Relaxed structures from a DFT study of Mn on In's site at the In core of the Lomer edge dislocation in InP (F-43m)

They can include metastable forms and reference structures, such as a clean host or a free molecule. Learned potentials proposed many of the starting structures, and made any amorphous part.

The defect in the dipole's cell (In279MnP280, charge -1, net moment 5 μB), relaxed in r2SCAN:
560
Lattice="20.6708 -20.9767 -2.0937 20.6722 20.9767 2.0832 0 0 16.707" pbc="T T T"
In 20.706 -18.767 -0.008
P 22.858 -17.265 -0.008
P 18.729 -17.213 -0.006
In 21.265 -12.779 -0.008
In 25.401 -12.822 -0.015
In 17.21 -12.647 -0.005
In 13.132 -12.446 -0.004
P 27.559 -11.363 -0.01
P 23.352 -11.271 -0.008
P 19.286 -11.204 -0.006
P 11.023 -11.094 -0.004
P 15.234 -11.098 -0.005
In 8.949 -6.909 -0.004
In 13.093 -6.913 -0.005
In 17.185 -6.828 -0.006
In 21.199 -6.742 -0.007
In 25.357 -6.744 -0.008
In 29.583 -6.662 -0.009
In 33.806 -6.66 -0.009
P 11.023 -5.535 -0.005
P 6.932 -5.428 -0.004
P 15.109 -5.428 -0.007
P 19.125 -5.227 -0.007
P 23.238 -5.229 -0.007
P 27.416 -5.182 -0.008
P 35.971 -5.179 -0.01
P 31.693 -5.067 -0.009
In 9.616 -1.178 -0.02
In 12.363 -1.201 -0.009
In 1.581 -0.763 -0.003
In 5.761 -0.823 0.003
In 16.301 -0.835 -0.007
In 20.47 -0.767 -0.006
In 24.684 -0.738 -0.007
In 28.968 -0.65 -0.008
In 38.707 -0.736 -0.011
In 34.423 -0.649 -0.01
In 8.469 1.954 2.035
P 20.229 -20.212 2.082
In 23.125 -15.792 2.08
In 19.004 -15.746 2.082
P 21.112 -14.254 2.082
P 25.282 -14.321 2.08
P 17.119 -14.082 2.084
In 19.296 -9.755 2.082
In 23.364 -9.768 2.079
In 27.55 -9.813 2.078
In 11.022 -9.687 2.084
In 15.219 -9.692 2.084
P 8.922 -8.32 2.085
P 13.123 -8.322 2.084
P 17.272 -8.252 2.082
P 25.454 -8.264 2.08
P 21.316 -8.223 2.081
P 29.622 -8.216 2.08
In 11.018 -4.115 2.076
In 7.064 -4.006 2.084
In 14.971 -4.006 2.081
In 18.891 -3.762 2.082
In 23.013 -3.743 2.081
In 27.261 -3.668 2.08
In 36.127 -3.666 2.079
In 31.694 -3.516 2.08
P 9.071 -2.565 2.07
P 12.966 -2.563 2.075
P 5.251 -2.276 2.08
P 16.785 -2.275 2.079
P 20.88 -2.223 2.082
P 25.046 -2.211 2.081
P 38.34 -2.209 2.078
P 29.364 -2.12 2.08
P 34.023 -2.118 2.079
In 13.523 2.006 2.075
In 4.212 2.173 2.079
In 17.827 2.179 2.081
In 22.011 2.211 2.082
In 26.103 2.249 2.081
In 37.286 2.25 2.078
In 29.919 2.757 2.08
In 33.472 2.758 2.08
P 11.018 3.191 2.074
P 6.452 3.601 2.079
P 15.583 3.604 2.082
P 19.855 3.713 2.083
P 23.987 3.764 2.082
P 27.811 4.07 2.081
P 35.578 4.071 2.079
P 31.695 4.471 2.08
In 8.946 7.981 2.072
In 13.104 7.999 2.082
In 17.322 8.169 2.084
In 21.456 8.201 2.082
In 25.51 8.331 2.081
In 29.586 8.531 2.08
P 11.021 9.594 2.084
P 15.164 9.625 2.085
P 19.371 9.712 2.084
P 23.434 9.774 2.082
P 27.485 9.879 2.081
In 17.362 14.239 2.084
In 21.519 14.238 2.082
In 25.53 14.151 2.081
P 19.479 15.751 2.083
P 23.59 15.752 2.08
In 20.705 -18.768 4.171
P 22.859 -17.264 4.17
P 18.73 -17.213 4.171
In 21.263 -12.778 4.171
In 25.397 -12.816 4.17
In 17.208 -12.646 4.172
In 13.132 -12.445 4.173
P 27.556 -11.36 4.169
P 23.349 -11.268 4.17
P 19.284 -11.203 4.171
P 11.023 -11.093 4.173
P 15.233 -11.097 4.173
In 8.952 -6.91 4.173
In 13.091 -6.91 4.17
In 17.185 -6.829 4.17
In 21.199 -6.744 4.17
In 25.357 -6.745 4.169
In 29.582 -6.662 4.168
In 33.804 -6.66 4.168
P 11.021 -5.527 4.167
P 6.933 -5.431 4.171
P 15.11 -5.428 4.169
P 19.126 -5.228 4.17
P 23.239 -5.23 4.17
P 27.416 -5.182 4.169
P 35.97 -5.18 4.167
P 31.693 -5.067 4.168
In 9.644 -1.229 4.169
In 12.384 -1.223 4.171
In 5.723 -0.853 4.172
In 1.571 -0.769 4.175
In 16.311 -0.845 4.17
In 20.472 -0.768 4.17
In 24.684 -0.738 4.17
In 28.967 -0.651 4.169
In 38.704 -0.737 4.166
In 34.422 -0.649 4.167
P 7.927 0.612 4.17
P 14.105 0.618 4.168
P 3.75 0.732 4.174
P 18.289 0.734 4.17
P 22.484 0.764 4.17
P 26.7 0.825 4.17
P 36.687 0.826 4.166
P 30.578 1.374 4.168
P 32.811 1.375 4.168
In 11.02 4.78 4.16
In 6.653 5.085 4.166
In 15.389 5.095 4.169
In 19.591 5.188 4.171
In 23.713 5.232 4.17
In 27.698 5.507 4.169
In 35.692 5.507 4.167
In 31.695 5.827 4.168
P 8.921 6.429 4.171
P 13.122 6.434 4.171
P 17.435 6.66 4.172
P 21.605 6.724 4.171
P 25.599 6.895 4.17
P 29.59 7.136 4.169
P 33.8 7.136 4.168
In 11.022 11.154 4.171
In 15.169 11.173 4.173
In 19.354 11.215 4.172
In 23.421 11.223 4.17
In 27.499 11.287 4.169
P 17.265 12.718 4.173
P 25.444 12.724 4.169
P 13.093 12.763 4.173
P 21.402 12.757 4.17
In 19.705 17.238 4.171
In 23.823 17.215 4.17
P 21.834 18.755 4.168
P 20.229 -20.212 6.26
In 23.125 -15.792 6.261
In 19.004 -15.746 6.26
P 21.112 -14.254 6.259
P 25.282 -14.321 6.259
P 17.119 -14.082 6.26
In 19.295 -9.755 6.26
In 23.364 -9.768 6.26
In 27.55 -9.813 6.26
In 11.022 -9.686 6.262
In 15.216 -9.689 6.26
P 8.924 -8.318 6.263
P 13.122 -8.317 6.261
P 17.272 -8.251 6.26
P 25.454 -8.264 6.258
P 21.316 -8.222 6.259
P 29.622 -8.216 6.257
In 11.021 -4.126 6.262
In 7.062 -4.016 6.263
In 14.976 -4.013 6.26
In 18.893 -3.764 6.259
In 23.014 -3.743 6.258
In 27.261 -3.669 6.257
In 36.126 -3.666 6.256
In 31.694 -3.516 6.256
P 9.07 -2.579 6.262
P 12.97 -2.573 6.262
P 5.25 -2.282 6.264
P 16.788 -2.277 6.259
P 20.881 -2.223 6.259
P 25.046 -2.211 6.258
P 38.339 -2.21 6.255
P 29.364 -2.12 6.257
P 34.023 -2.119 6.256
In 8.498 1.995 6.263
In 13.534 2.001 6.261
In 4.211 2.172 6.264
In 17.829 2.178 6.259
In 22.011 2.211 6.259
In 26.103 2.249 6.258
In 37.286 2.25 6.255
In 29.918 2.757 6.257
In 33.471 2.758 6.256
P 11.021 3.2 6.262
P 6.456 3.604 6.263
P 15.584 3.606 6.26
P 19.855 3.713 6.26
P 23.986 3.764 6.259
P 27.811 4.07 6.257
P 35.578 4.071 6.256
P 31.694 4.471 6.257
In 8.945 7.989 6.262
In 13.1 7.995 6.261
In 17.319 8.167 6.26
In 21.454 8.201 6.259
In 25.51 8.331 6.258
In 29.586 8.532 6.257
P 11.021 9.595 6.262
P 15.16 9.622 6.261
P 19.369 9.711 6.26
P 23.433 9.774 6.258
P 27.485 9.88 6.258
In 25.529 14.148 6.257
In 17.361 14.238 6.26
In 21.517 14.236 6.259
P 23.588 15.748 6.258
P 19.478 15.75 6.259
In 20.706 -18.767 8.35
P 22.858 -17.265 8.349
P 18.729 -17.213 8.348
In 21.264 -12.779 8.349
In 17.209 -12.646 8.349
In 13.132 -12.445 8.349
P 27.558 -11.363 8.348
P 23.352 -11.271 8.348
P 19.285 -11.204 8.348
P 15.233 -11.097 8.348
In 17.185 -6.828 8.35
In 21.199 -6.743 8.348
In 25.357 -6.744 8.347
In 29.583 -6.662 8.346
In 33.805 -6.66 8.345
P 19.126 -5.227 8.349
P 23.238 -5.23 8.347
P 27.416 -5.182 8.346
P 35.971 -5.18 8.344
P 31.693 -5.067 8.345
In 16.311 -0.845 8.349
In 20.472 -0.768 8.348
In 24.684 -0.738 8.347
In 28.967 -0.651 8.346
In 38.704 -0.737 8.343
In 34.422 -0.65 8.344
P 18.289 0.734 8.348
P 22.484 0.764 8.347
P 26.7 0.825 8.346
P 36.688 0.826 8.343
P 30.578 1.374 8.345
P 32.811 1.375 8.345
In 19.591 5.188 8.348
In 23.714 5.232 8.347
In 27.698 5.507 8.346
In 35.692 5.507 8.344
In 31.695 5.827 8.345
P 17.435 6.66 8.349
P 21.605 6.724 8.348
P 25.599 6.895 8.346
P 29.59 7.136 8.345
P 33.8 7.137 8.344
In 15.169 11.173 8.348
In 19.354 11.214 8.348
In 23.422 11.223 8.347
In 27.5 11.288 8.346
P 17.265 12.718 8.348
P 25.445 12.725 8.346
P 13.093 12.763 8.35
P 21.402 12.756 8.348
In 19.702 17.236 8.348
In 23.819 17.21 8.347
P 21.833 18.754 8.348
In 25.4 -12.822 8.354
P 11.023 -11.093 8.35
In 8.952 -6.91 8.353
In 13.091 -6.91 8.351
P 11.021 -5.527 8.356
P 6.932 -5.431 8.354
P 15.11 -5.428 8.352
In 9.643 -1.229 8.354
In 12.384 -1.222 8.352
In 5.723 -0.853 8.356
In 1.571 -0.769 8.354
P 7.927 0.612 8.356
P 14.105 0.618 8.353
P 3.75 0.732 8.355
In 11.02 4.78 8.364
In 6.653 5.085 8.36
In 15.389 5.095 8.352
P 8.921 6.429 8.354
P 13.122 6.434 8.351
In 11.022 11.154 8.352
P 20.232 -20.214 10.437
In 23.13 -15.794 10.442
In 19.006 -15.746 10.437
P 21.115 -14.256 10.436
P 25.292 -14.332 10.438
P 17.12 -14.083 10.437
In 19.296 -9.755 10.437
In 23.364 -9.768 10.436
In 27.55 -9.814 10.437
In 11.022 -9.687 10.439
In 15.219 -9.692 10.437
P 8.922 -8.32 10.441
P 13.123 -8.322 10.437
P 17.272 -8.252 10.438
P 25.454 -8.264 10.435
P 21.316 -8.222 10.436
P 29.622 -8.216 10.434
In 11.018 -4.115 10.447
In 7.064 -4.006 10.441
In 14.971 -4.006 10.44
In 18.891 -3.762 10.437
In 23.013 -3.742 10.435
In 27.261 -3.668 10.434
In 36.127 -3.666 10.432
In 31.695 -3.516 10.433
P 12.966 -2.563 10.448
P 5.251 -2.276 10.448
P 16.785 -2.274 10.44
P 20.88 -2.223 10.436
P 25.046 -2.211 10.435
P 38.34 -2.209 10.432
P 29.364 -2.12 10.434
P 34.023 -2.119 10.433
In 13.523 2.006 10.446
In 17.828 2.179 10.437
In 22.011 2.211 10.436
In 26.103 2.249 10.435
In 37.286 2.249 10.432
In 29.919 2.757 10.434
In 33.472 2.758 10.433
P 11.018 3.191 10.449
P 6.453 3.601 10.447
P 15.583 3.604 10.439
P 19.855 3.713 10.436
P 23.987 3.764 10.435
P 27.811 4.069 10.434
P 35.578 4.071 10.432
P 31.694 4.471 10.433
In 13.104 7.999 10.44
In 17.322 8.169 10.437
In 21.456 8.201 10.436
In 25.51 8.331 10.435
In 29.586 8.532 10.434
P 11.021 9.594 10.44
P 15.164 9.625 10.436
P 19.371 9.712 10.437
P 23.434 9.774 10.435
P 27.486 9.88 10.434
In 25.529 14.148 10.436
In 17.361 14.238 10.437
In 21.517 14.235 10.436
P 19.478 15.75 10.437
P 23.588 15.748 10.437
P 9.071 -2.566 10.453
In 8.469 1.954 10.491
In 4.212 2.173 10.45
In 8.946 7.981 10.452
In 20.714 -18.766 12.525
P 22.872 -17.276 12.524
P 18.734 -17.215 12.524
In 21.264 -12.779 12.524
In 25.398 -12.822 12.523
In 17.21 -12.647 12.525
In 13.132 -12.446 12.526
P 27.559 -11.364 12.523
P 23.351 -11.27 12.523
P 19.285 -11.204 12.525
P 11.023 -11.094 12.527
P 15.234 -11.098 12.525
In 8.949 -6.909 12.529
In 13.093 -6.913 12.526
In 17.185 -6.828 12.526
In 21.199 -6.742 12.524
In 25.357 -6.744 12.523
In 29.583 -6.662 12.522
In 33.806 -6.66 12.521
P 11.023 -5.535 12.529
P 6.932 -5.428 12.53
P 15.109 -5.428 12.528
P 19.125 -5.227 12.525
P 23.238 -5.229 12.524
P 27.416 -5.182 12.522
P 35.971 -5.179 12.521
P 31.694 -5.067 12.522
In 9.616 -1.178 12.543
In 12.363 -1.201 12.532
In 1.581 -0.763 12.531
In 5.761 -0.823 12.525
In 16.301 -0.835 12.527
In 20.47 -0.767 12.524
In 24.684 -0.738 12.523
In 28.968 -0.65 12.522
In 38.707 -0.736 12.52
In 34.423 -0.649 12.521
P 14.101 0.628 12.54
P 3.756 0.732 12.537
P 18.288 0.734 12.525
P 22.484 0.764 12.524
P 26.7 0.825 12.523
P 36.689 0.826 12.52
P 30.578 1.374 12.522
P 32.812 1.375 12.521
In 15.395 5.099 12.529
In 19.595 5.189 12.525
In 23.715 5.232 12.524
In 27.699 5.507 12.522
In 35.693 5.507 12.521
In 31.696 5.827 12.522
P 8.926 6.413 12.533
P 13.133 6.44 12.525
P 17.441 6.662 12.524
P 21.608 6.724 12.524
P 25.6 6.895 12.523
P 29.591 7.136 12.522
P 33.801 7.136 12.521
In 11.024 11.154 12.528
In 15.17 11.173 12.526
In 19.355 11.215 12.525
In 23.422 11.223 12.524
In 27.499 11.287 12.523
P 17.266 12.718 12.526
P 25.445 12.724 12.524
P 13.094 12.763 12.527
P 21.402 12.757 12.526
In 19.705 17.238 12.526
In 23.823 17.215 12.525
P 21.834 18.755 12.527
P 7.909 0.665 12.628
In 11.043 4.768 12.56
In 6.656 5.049 12.574
P 20.232 -20.213 14.612
In 23.13 -15.794 14.606
In 19.007 -15.747 14.612
P 21.115 -14.256 14.612
P 25.292 -14.332 14.608
P 17.121 -14.083 14.614
In 19.296 -9.755 14.613
In 23.364 -9.768 14.611
In 27.55 -9.814 14.609
In 11.022 -9.687 14.615
In 15.219 -9.692 14.614
P 8.922 -8.321 14.616
P 13.123 -8.322 14.614
P 17.273 -8.253 14.614
P 25.454 -8.264 14.611
P 21.316 -8.222 14.612
P 29.623 -8.216 14.61
In 11.021 -4.12 14.615
In 7.057 -3.999 14.616
In 14.969 -4.003 14.614
In 18.889 -3.76 14.613
In 23.013 -3.742 14.612
In 27.261 -3.668 14.611
In 36.128 -3.666 14.609
In 31.695 -3.516 14.61
P 9.075 -2.577 14.615
P 12.963 -2.562 14.615
P 5.254 -2.261 14.618
P 16.784 -2.273 14.613
P 20.88 -2.222 14.613
P 25.046 -2.211 14.612
P 38.341 -2.209 14.608
P 29.364 -2.12 14.611
P 34.024 -2.118 14.609
Mn 8.548 2.008 14.617
In 13.502 2.051 14.614
In 4.259 2.192 14.618
In 17.831 2.182 14.613
In 22.013 2.211 14.612
In 26.105 2.248 14.612
In 37.289 2.25 14.608
In 29.92 2.757 14.61
In 33.473 2.758 14.61
P 11.03 3.168 14.615
P 6.538 3.511 14.617
P 15.594 3.606 14.614
P 19.86 3.713 14.613
P 23.989 3.764 14.612
P 27.812 4.07 14.611
P 35.58 4.07 14.609
P 31.696 4.471 14.61
In 8.948 7.979 14.616
In 13.107 7.998 14.615
In 17.323 8.169 14.614
In 21.456 8.201 14.613
In 25.51 8.331 14.611
In 29.586 8.531 14.611
P 11.023 9.594 14.615
P 15.165 9.626 14.615
P 19.372 9.712 14.614
P 23.435 9.774 14.612
P 27.485 9.879 14.611
In 17.362 14.238 14.614
In 21.519 14.238 14.614
In 25.53 14.151 14.612
P 19.479 15.751 14.614
P 23.59 15.752 14.615
P 7.909 0.666 16.606
P 14.101 0.628 16.689
P 3.756 0.732 16.698
P 18.288 0.734 16.7
P 22.484 0.764 16.701
P 26.7 0.825 16.7
P 36.689 0.826 16.696
P 30.578 1.374 16.698
P 32.812 1.375 16.698
In 11.043 4.769 16.671
In 6.656 5.049 16.66
In 15.395 5.099 16.699
In 19.594 5.189 16.701
In 23.715 5.231 16.701
In 27.699 5.506 16.699
In 35.693 5.507 16.697
In 31.696 5.827 16.698
P 8.926 6.413 16.699
P 13.133 6.44 16.705
P 17.441 6.662 16.703
P 21.608 6.724 16.701
P 25.6 6.895 16.7
P 29.591 7.136 16.699
P 33.801 7.136 16.698
In 11.024 11.154 16.702
In 15.171 11.173 16.703
In 19.355 11.215 16.702
In 23.422 11.224 16.7
In 27.499 11.287 16.7
P 17.266 12.718 16.703
P 25.445 12.725 16.7
P 13.094 12.763 16.703
P 21.403 12.757 16.701
In 19.707 17.239 16.702
In 23.832 17.224 16.701
P 21.836 18.756 16.701
